Calculated properties

rhombohedral TiTaC2 in No. 166, under biaxial strain of +1% in the (0001) plane
functional: DFT (PBE)
DOS near EF (about ±0.2 eV): 0.297 states/eV per atom
mean carrier speed at the Fermi energy: 6.658 10⁵ m/s

B2 InY in No. 221, lattice fixed to that of MgY
functional: rSCAN
DOS near EF (about ±0.2 eV): 0.530 states/eV per atom
mean carrier speed at the Fermi energy: 4.975 10⁵ m/s

tetragonal TiTaCo2 in No. 123
functional: revPBE
DOS near EF (about ±0.2 eV): 0.855 states/eV per atom
mean carrier speed at the Fermi energy: 2.706 10⁵ m/s

tetragonal BiCoO2S in No. 99
functional: DFT (PBE)
remark: doubtful
DOS near EF (about ±0.2 eV): 0.688 states/eV per atom

rhombohedral W3Mn in No. 166, lattice fixed to that of W3Re
functional: r2SCAN meta-GGA
DOS near EF (about ±0.2 eV): 0.806 states/eV per atom
mean carrier speed at the Fermi energy: 4.137 10⁵ m/s
DOS spin polarization near EF: 27.23 %
maximum local spin moment: 3.141 Bohr magnetons

hexagonal Pd3Pt3GeSi2 in No. 174
functional: WC
DOS near EF (about ±0.2 eV): 0.207 states/eV per atom

hexagonal ordered Sn0.5Ge0.5 in No. 194
functional: DFT (PBEsol)
remark: doubtful: it relaxed to a cell whose proportions differ from the given one's by over 8%
DOS near EF (about ±0.2 eV): 0.554 states/eV per atom
mean carrier speed at the Fermi energy: 10.20 10⁵ m/s

rhombohedral AsGaSe2Te in No. 160
functional: vdW-DF-C09
DOS near EF (about ±0.2 eV): 0.155 states/eV per atom

wurtzite GaBi in P63mc
functional: DFT (PBE)
remark: doubtful
DOS near EF (about ±0.2 eV): 0.060 states/eV per atom

CoZnTe2 in P-3m1, +0.75% uniaxial strain along [11-20]
functional: rSCAN
DOS near EF (about ±0.2 eV): 0.717 states/eV per atom
mean carrier speed at the Fermi energy: 4.193 10⁵ m/s

rhombohedral SnSSe in No. 160
functional: optB88-vdW
DOS near EF (about ±0.2 eV): 0.410 states/eV per atom
mean carrier speed at the Fermi energy: 5.394 10⁵ m/s

rhombohedral InBSb2 in No. 160, at p = 3 GPa
functional: AM05
DOS near EF (about ±0.2 eV): 0.255 states/eV per atom
mean carrier speed at the Fermi energy: 5.233 10⁵ m/s

MnFePdNi in P4mm
functional: r2SCAN meta-GGA
DOS near EF (about ±0.2 eV): 0.553 states/eV per atom
mean carrier speed at the Fermi energy: 4.392 10⁵ m/s
DOS spin polarization near EF: -56.20 %
maximum local spin moment: 3.872 Bohr magnetons

trigonal In2AlBi3 in No. 156
functional: DFT-LDA
remark: doubtful
DOS near EF (about ±0.2 eV): 0.060 states/eV per atom

HfNbSe2Te2, two-dimensional crystal
functional: AM05
DOS near EF (about ±0.2 eV): 0.514 states/eV per atom

orthorhombic Ti2NbN3 in No. 71
functional: LAK
DOS near EF (about ±0.2 eV): 0.390 states/eV per atom

trigonal HfMoN2 in No. 164, under biaxial strain of +1.6% in the (10-10) plane
functional: DFT-LDA
remark: doubtful: the k-mesh, or the interpolation on it, may be too coarse
DOS near EF (about ±0.2 eV): 0.281 states/eV per atom
mean carrier speed at the Fermi energy: 3.295 10⁵ m/s

orthorhombic BaCo2CN in No. 69, under biaxial strain of -3% in the (001) plane
functional: DFT (PBE)
DOS near EF (about ±0.2 eV): 0.540 states/eV per atom
strain energy per atom: 43.87 meV atom⁻¹
mean in-plane stress σ∥ (positive = tensile): -14.25 GPa

CuGaO2 in Cmc21, at 2.5 GPa
functional: DFT (PBEsol)
remark: doubtful
DOS near EF (about ±0.2 eV): 0.094 states/eV per atom

tetragonal TiNiSi2 in No. 123, +2.4% uniaxial deformation along [001], cell otherwise fixed
functional: rSCAN
DOS near EF (about ±0.2 eV): 0.471 states/eV per atom
mean carrier speed at the Fermi energy: 4.399 10⁵ m/s

orthorhombic AgLiTa2S6 in No. 65, at p = 3 GPa
functional: DFT (PBEsol)
DOS near EF (about ±0.2 eV): 0.197 states/eV per atom

trigonal HfZrTiSe6 in No. 156
functional: r2SCAN+rVV10
remark: doubtful
DOS near EF (about ±0.2 eV): 0.387 states/eV per atom

trigonal ZrWC in No. 156, under biaxial strain of -2.25% in the (11-20) plane
functional: MS2
DOS near EF (about ±0.2 eV): 0.473 states/eV per atom
mean carrier speed at the Fermi energy: 2.344 10⁵ m/s

HfNb2MoN4 in P2/m
functional: PW91
DOS near EF (about ±0.2 eV): 0.268 states/eV per atom